crystal  symmetry  system  theory  remark  result  observed
Nb2 Zn1 Zr2  #139  -  PBEsol  -  electrical resistivity at 300 K 41.0 micro-ohm cm  -
Mo4 Nb1 W1  #164  -  PET-OMat-S (machine-learned potential)  -  C<sub>44</sub> 121.1 GPa; Poisson's ratio from the Hill-averaged bulk and shear moduli 0.313; polycrystalline longitudinal sound velocity 5.838 km/s; shear sound speed (polycrystalline) 3.047 km/s; Debye temperature (elastic) 400.9 K  -
Cl5 Cu1 Fr2  #123  -  AM05  -  volume 34.7 Å3/atom  -
chalcopyrite ZnGeAs<sub>2</sub>  -  -  GW (G0W0@HSE06)  -  calculated lowest direct bandgap 1.351 eV  band gap = 1.15 eV (chalcopyrite, at Γ)
Au1 Ga1 Ni2  #123  +1.2% biaxial strain parallel to (001)  HSE12s  -  electronic DOS in a window of about ±0.2 eV centered on the Fermi energy 0.190 states/eV per atom; mean Fermi velocity ⟨v<sub>F</sub>⟩ 5.142 10⁵ m/s; elastic strain energy 1.838 meV/atom; average in-plane stress (tensile positive) 1.962 GPa  -
MgZn2AsClI2  Pm  -  PBEsol  -  total (electronic + ionic) dielectric constant 8.7  -
epsilon-Ti<sub>2</sub>N  #136  -  MS0  -  electronic DOS in a window of about ±0.4 eV centered on the Fermi energy 0.471 states/eV per atom  -
Ge2 Mo2 Ta1 Zr1  #99  -  r²SCAN-L  -  electronic DOS in a window of about ±0.2 eV centered on the Fermi energy 0.722 states/eV per atom  -
ordered Hg<sub>0.8</sub>Cd<sub>0.2</sub>Se<sub>0.2</sub>Te<sub>0.8</sub>  #160  -  PET-OMAD-S (machine-learned potential)  -  arithmetic mean of the Voigt and Reuss shear moduli 11.90 GPa; E<sub>VRH</sub> 32.62 GPa; C<sub>11</sub> 62.73 GPa; C<sub>12</sub> 33.93 GPa; C<sub>13</sub> 29.35 GPa; C<sub>33</sub> 67.32 GPa  -
ZrTi2Mo  P4/mmm  -  PET-OMat-S (machine-learned potential)  doubtful: the cell is unstable against strain in DFT  bulk modulus K 104 GPa  -
Au1 Ga1 Sr1 Zn2  #44  constrained to the SrCuZn<sub>2</sub>Ga lattice  r²SCAN+SOC  -  calculated bandgap energy 0.00 eV  -
Mg1 Rh1 Zr1  #129  -  r2SCAN  -  a-axis length 3.276 Å; lattice parameter c 10.17 Å; mass per unit volume 6.644 g/cm³; mean nearest-neighbour (NN) spacing 2.767 Å; avg. distance from Mg to its 14 NNs 3.077 Å  -
N1 Nd3 Sr1  #221  -  PBEsol+U+SOC  -  net magnetic moment μ 2.08 μB per atom  -
Li4 Pb1 Sb2  #166  -  PBEsol  -  lowest zone-centre optic mode frequency (negative when imaginary) 56.63 cm⁻¹  -
ordered Sn<sub>0.8</sub>Ge<sub>0.2</sub>Se<sub>0.2</sub>Te<sub>0.8</sub>  #160  -  PBEsol  -  lowest zone-centre optic mode frequency (negative when imaginary) 24.06 cm⁻¹  -
As2 B3 P2 Sb1  #156  -  LDA  -  volume 15.1 Å3/atom  -
C5 Si2 Ti1 W2  #160  -  HSE12s+SOC  -  electronic DOS in a window of about ±0.2 eV centered on the Fermi energy 0.279 states/eV per atom  -
Cu2 Ga1 Ni2 Zr1  #44  -  r2SCAN  -  electronic DOS in a window of about ±0.4 eV centered on the Fermi energy 0.561 states/eV per atom; highest Gamma-point phonon wavenumber of the calculated cell 366.8 cm⁻¹  -
ordered Ba<sub>0.5</sub>Ca<sub>1.5</sub>La  #123  -  r2SCAN  -  volume 44.5 Å3/atom  -
ordered W<sub>1.5</sub>Mo<sub>0.5</sub>Ru  #65  -  optB88-vdW  -  electronic DOS in a window of about ±0.2 eV centered on the Fermi energy 0.822 states/eV per atom  -
CsRb3Te2  P-4m2  -  r2SCAN  -  volume 54.2 Å3/atom  -
Cs1 F1 H1  #12  uniaxial strain ε = +1.5% along [100]  r2SCAN  -  volume 23.8 Å3/atom  -
As2 Ba1 Co1 Ni1  #119  -  PBEsol  -  electronic DOS in a window of about ±0.2 eV centered on the Fermi energy 0.946 states/eV per atom; near-E<sub>F</sub> spin polarization -16.08 %; arithmetic mean of the Voigt and Reuss shear moduli 30.26 GPa; E<sub>VRH</sub> 80.10 GPa; C<sub>11</sub> 133.8 GPa; C<sub>12</sub> 22.37 GPa  -
ordered LiBa<sub>0.5</sub>Ca<sub>0.5</sub>Sb<sub>0.5</sub>As<sub>0.5</sub>  #12  -  HSE06  -  volume 25.7 Å3/atom  -
Cs2Al2As2S  C2/m  at 8 GPa  B3LYP  -  volume 25.7 Å3/atom  -
SrPt3Al2  P6/mmm  -  PBEsol  -  electronic DOS in a window of about ±0.2 eV centered on the Fermi energy 0.279 states/eV per atom  -
Co1 In1 Si1  #11  -  r2SCAN  -  lowest zone-centre optic mode frequency (negative when imaginary) 109.9 cm⁻¹  -
Cd2 Mg1 Se3  #156  -  evGW0@r²SCAN  -  calculated lowest direct bandgap 2.133 eV  -
Al1 Ge3 Ni4  #229  -  PET-OMat-S (machine-learned potential)  -  lowest zone-centre optic mode frequency (negative when imaginary) 11.53 cm⁻¹  -
Ba3 Se5 Si1  #140  -  r²SCAN+D3(BJ)  -  volume 29.9 Å3/atom  -
ordered MoIn<sub>0.5</sub>Ga<sub>0.5</sub>O<sub>3</sub>  #6  -  SCAN  -  electronic DOS in a window of about ±0.4 eV centered on the Fermi energy 0.290 states/eV per atom; largest single-site spin moment (m<sub>max</sub>) 1.841 Bohr magnetons  -
Cs2LuAgBr6  Fm-3m  -  PBEsol  -  C<sub>44</sub> 8.61 GPa; Poisson's ratio from the Hill-averaged bulk and shear moduli 0.339; polycrystalline longitudinal sound velocity 2.797 km/s; shear sound speed (polycrystalline) 1.381 km/s; Debye temperature (elastic) 143.3 K  -